Q: What does the study of doping limits (r2SCAN+rVV10, against HSE06's band edges) give for Ca3BN3 (space group P4/mmm)?
A: The E$_C$ − E$_F$ at the n-type doping limit is -0.646 eV and the VBM-referenced Fermi energy at the hole-doping limit is -0.12 eV.

Q: What does DFT-r2SCAN give for the (110) surface of Al2GeTe (space group I-42d) (remark: on (110), nearest to Al and Ge)?
A: The dissociative adsorption barrier of gas-phase H$_2$ (r2SCAN) is 0.664 eV, the E$_{ads}$(dissociated H$_2$, adjacent fragments, r2SCAN) is -0.92 eV and the energy of the H$_2$ dissociation transition state with the r2SCAN functional is 0.66 eV.